First-principles data

* P diffusion along the Σ3 (111)[1-10] symmetric tilt grain boundary in fcc Rh: DFT-PBEsol (remark: the same calculation in r2SCAN missed its lab check) segregation energy from the Rh lattice interior, most stable bulk site as reference (negative = stable segregation) -0.08 eV